First-principles data

formula	system	theory	C–S separation at the saddle point for the bond that breaks [angstrom]	lower limit of the transition-state imaginary frequency [cm^-1]
TiN (100), bare	reaction thiophene → C4H4S* (with its ring open), 1.16 nm² cell	r²SCAN+rVV10	2.47	344